Compound  Space group  Case  Theory  Remark  Result
initially adsorbate-free p(2×2) buckled-dimer Si0.5Ge0.5(100), bearing 13.1 adsorbed O atoms per nm²  -  reaction O(g) → O(surface), 1.23 nm² cell  HSE06//r2SCAN+rVV10  r2SCAN+rVV10 missed its lab check on metals; a rebuilt layer, which a real surface needn't reach; one random arrangement of the alloy  mean ΔE_rxn from zero up to this coverage -6.73 eV
amorphous Ga2O3  -  Ga atom (bonded to 5 O; to 6 O without the defect; 3.64 Å from the defect) at interstitial H (charge -1; as a hydroxyl; nearest metals Ga at 2.5 Å, Ga at 2.6 Å, Ga at 2.9 Å, Ga at 3.2 Å and Ga at 3.2 Å)  r2SCAN  not checked against measurements; a learned potential made the glass; it may ionize in a larger cell; metals trap two of the electrons; without the cell's charged background, about 0.2 eV higher per unit of positive charge; with the core hole its sign may differ  Ga 1s BE shift (initial state only) vs. mean Ga BE of the defect-free film -0.27 eV; initial-state Ga 1s core-level binding energy shift relative to the same atom in the defect-free structure -0.20 eV
gas-phase oxidative addition CuCp + CH3OH → CuH(CH3O)Cp  -  -  transition-state theory with Eckart tunneling on PW6B95-D3(BJ)//ωB97X-D3(BJ)  the same calculation in ωB97M-V missed its lab check on rates; may be far slower at low pressure  log10 of the bimolecular rate constant in cm³/(molecule·s) at 100 °C (high-pressure limit) -25.5; log10 of the bimolecular rate constant in cm³/(molecule·s) at 200 °C (high-pressure limit) -23.0; log10 of the bimolecular rate constant in cm³/(molecule·s) at 300 °C (high-pressure limit) -21.3; log10 of the bimolecular rate constant in cm³/(molecule·s) at 400 °C (high-pressure limit) -20.1
gaseous Ru(CO)3(py)  -  name: tricarbonyl(pyridine)ruthenium  G0W0@ωB97X-D3(BJ)//ωB97X-D3(BJ)  not checked against measurements  electron binding energy of occupied level 19, numbered downward from the highest with degenerate levels taken together 18.2 eV; electron binding energy of occupied level 20, numbered downward from the highest with degenerate levels taken together 18.8 eV; electron binding energy of occupied level 21, numbered downward from the highest with degenerate levels taken together 21.5 eV; electron binding energy of occupied level 22, numbered downward from the highest with degenerate levels taken together 25.2 eV; electron binding energy of occupied level 23, numbered downward from the highest with degenerate levels taken together 26.2 eV; electron binding energy of occupied level 24, numbered downward from the highest with degenerate levels taken together 30.2 eV
adsorbed HCO on Mo(110) with preadsorbed CO at 10.7 per nm²  -  1.12 nm² cell  rev-vdW-DF2  this method missed its lab check on clean surfaces  formation energy relative to CH4(g), H2O(g) and H2(g) 1.16 eV; change in E_ads with respect to the pristine surface (positive = less strongly bound) 0.97 eV
reaction IrCp(CO)2* + O* → Ir(CO)2* + cyclo[CH(O)CHCHCHCH]* on Ir(100)  -  -  r2SCAN+rVV10//rev-vdW-DF2  this method puts whole depositions too far uphill; an adsorbate's ring lies on the surface, and has nearly left its metal  reaction energy with each species adsorbed separately 0.08 eV
reaction of AlH(CH3)2 with H2O2 to form AlH(CH3)(OOH) and CH4 in the gas phase  -  -  transition-state theory with Eckart tunneling on ωB97M-V//ωB97X-D3(BJ)  this method missed its lab check on rates; overstated, as the saddle lies below the reactants  log10 of the bimolecular rate constant in cm³/(molecule·s) at 100 °C (high-pressure limit) -13.9; log10 of the bimolecular rate constant in cm³/(molecule·s) at 200 °C (high-pressure limit) -13.9; log10 of the bimolecular rate constant in cm³/(molecule·s) at 300 °C (high-pressure limit) -13.9; log10 of the bimolecular rate constant in cm³/(molecule·s) at 400 °C (high-pressure limit) -13.8
rock salt-type GaN:Zn,W (6.25% Zn, 2.08% W, relative to all cations)  -  stress-free, one quasi-random Ga44Zn3WN48 cell  r2SCAN+rVV10  -  effective coordination number of nitrogen 5.9; average bond distance of N to its bonded neighbors 2.107 angstrom
carbon on the oxygen site with added hydrogen near the interface of a-SiO2 on a-InGaZnO4  -  6.7 Å into the amorphous InGaZnO4 from interface 2  TASK  one site in one model; a metastable level in HSE06; the glass itself may hold the carrier; the passivant doesn't stay bonded at the defect; a nearby site is lower; a lower state of another sort isn't counted; includes a wider rearrangement of the stack; an unsure charge correction; its depth differs with its charge; the same calculation in HSE06 missed its lab check  (+7/+5) charge transition level above the VBM of amorphous InGaZnO4 1.91 eV
interfacial N dangling bond backed by two Al and one Ga, with F added, in Si3N4 on the polar faces of Al0.25Ga0.75N  -  1.0 Å into the Al0.25Ga0.75N from interface 2, the N face, (000-1), of Al0.25Ga0.75N against Si3N4  HSE06  one site in one model  net spin polarization N↑ − N↓ in charge state 0 0.00 μB; F–N bond length, the shortest bond of the F atom, in charge state 0 1.453 angstrom; q_IAO(F), charge state 0 -0.23 e
non-crystalline In–Ga–Zn oxide with [In]:[Ga]:[Zn] = 1:2:1  -  O atom (bonded to 1 In, 1 Ga and 1 Zn at 1.81 to 2.00 Å), defect-free, quenched sample 5  r2SCAN with semicore states  such values missed their lab check; a learned potential made the glass  C_Q (e²qQ/h) of ¹⁷O 5.31 MHz
alpha-quartz SiO2  P3221, no. 154  defect pair of a Zr-on-Si substitution and a Hf-on-Si substitution, charge +1, spin 1/2, about C1 symmetry, nucleus: O with 1 Si at 1.62 Å and 1 Zr at 1.90 Å, 2.52 Å from the atom with the most spin  HSE06  -  atomic p spin population ρ_p (PAW sphere) 0.037 electrons